Compound  Symmetry  System  Method  Remark  A_iso(⁶⁹Ga) [MHz]  ⁶⁹Ga anisotropic hyperfine parameter b (A∥ = a + 2b) [MHz]
wurtzite gallium(III) nitride  P63mc  Mn_Ga–P_N center, charge 0, spin 2, about C3v symmetry, nucleus: Ga with 3 N at 1.93 to 1.94 Å and 1 P at 2.24 Å, 3.74 Å from the atom with the most spin, mean of 3 alike  r2SCAN on HSE06 geometries  the isotropic part lacks core polarization; in a test radical the isotropic part was over 25% off the all-electron value  15.4  1.45